[RPBE on rescaled r2SCAN geometries] an extra F atom in amorphous Ta4N, in one cell, at the most stable site, with nearby atoms Ta 2.21, Ta 2.23, Ta 2.49, Ta 2.55 Å away, without zero-point energy (remark: not checked against measurements; a most stable site has a host atom moved to another place, and a lower one may have been missed; a learned potential made the glass): solution energy per atom at the energetically most favourable site, relative to F2(g) = -2.69 eV